{"formula": "monoclinic Mg8Pd2Si", "sg": "C2/m", "xc": "r²SCAN", "resistivity times mean free path along worst axis [×10⁻¹⁶ Ω m²]": 19.7}
{"formula": "tetragonal Nb14SnZn", "sg": "P4/mmm", "xc": "r²SCAN", "resistivity times mean free path along worst axis [×10⁻¹⁶ Ω m²]": 10.2}
{"formula": "tetragonal B2HfMn2", "sg": "I4/mmm", "xc": "r²SCAN", "resistivity times mean free path along worst axis [×10⁻¹⁶ Ω m²]": 25.2}
{"formula": "tetragonal AlSiZr4", "sg": "I422", "xc": "r²SCAN", "resistivity times mean free path along worst axis [×10⁻¹⁶ Ω m²]": 15.9}
{"formula": "tetragonal Pd5ScZn2", "sg": "I4/mmm", "xc": "r²SCAN", "resistivity times mean free path along worst axis [×10⁻¹⁶ Ω m²]": 18.6}
{"formula": "orthorhombic AsCu12S16Sb3", "sg": "Amm2", "xc": "r²SCAN", "resistivity times mean free path along worst axis [×10⁻¹⁶ Ω m²]": 210}
{"formula": "tetragonal hafnium diphosphide", "sg": "P4/nmm", "xc": "r²SCAN", "resistivity times mean free path along worst axis [×10⁻¹⁶ Ω m²]": 43.0}
{"formula": "Ba2MgIn3Al4", "sg": "P-4m2", "xc": "r²SCAN", "resistivity times mean free path along worst axis [×10⁻¹⁶ Ω m²]": 112}
{"formula": "triclinic AlNi8Pt6", "sg": "P-1", "xc": "r²SCAN", "resistivity times mean free path along worst axis [×10⁻¹⁶ Ω m²]": 12.4, "spin polarisation of current [%]": 59}
{"formula": "triclinic Cu5GePt4", "sg": "P-1", "xc": "r²SCAN", "resistivity times mean free path along worst axis [×10⁻¹⁶ Ω m²]": 17.4}
{"formula": "triclinic Ag2Al3", "sg": "P1", "xc": "r²SCAN", "resistivity times mean free path along worst axis [×10⁻¹⁶ Ω m²]": 11.5}
{"formula": "tetragonal Al2FeZn", "sg": "P4/mmm", "xc": "r²SCAN", "resistivity times mean free path along worst axis [×10⁻¹⁶ Ω m²]": 19.0}
{"formula": "orthorhombic Ag3AlGa2", "sg": "Pmmn", "xc": "r²SCAN", "resistivity times mean free path along worst axis [×10⁻¹⁶ Ω m²]": 15.2}
{"formula": "orthorhombic Ir6MgZr5", "sg": "Immm", "xc": "r²SCAN", "resistivity times mean free path along worst axis [×10⁻¹⁶ Ω m²]": 23.9}
{"formula": "tetragonal In4Sr5Zn", "sg": "P4/mmm", "xc": "r²SCAN", "resistivity times mean free path along worst axis [×10⁻¹⁶ Ω m²]": 20.6}
{"formula": "orthorhombic Al5Ga", "sg": "Cmmm", "xc": "r²SCAN", "resistivity times mean free path along worst axis [×10⁻¹⁶ Ω m²]": 6.45}